compound	symmetry	system	functional	E_ad (intact H₂S, r2SCAN) [eV]
Hf2Pd3Zn	P-3m1	(0001) surface	r2SCAN meta-GGA	-0.67
hexagonal Pd₂Ge(0001) slab	P6̄2m	-	r2SCAN meta-GGA	-0.62